Calculated properties

SiO2(101) surface in the α-cristobalite phase with a silanol number of 4.9 OH/nm² (single silanols), etch step (*O)3SiF + CH3F(g) → (*O)2SiF2 + *OCH3 (CH3F breaking the Si-O back bond), 1.63 nm² supercell | HSE06-D3(BJ)//r2SCAN+rVV10 with a CCSD(T) cluster correction (remark: r2SCAN+rVV10 missed its lab check on barriers) | energy barrier from the adsorbed reactants to the transition state: 3.10 eV | ETS (relative to separated reactants): 2.69 eV | energy barrier for the reverse reaction: 2.47 eV